DFT results

With TPSS, we obtain for NbMo (space group R-3m) (remark: doubtful: it includes the strain energy of another functional's geometry) an E − E(P2/m) of 351.4 meV/atom.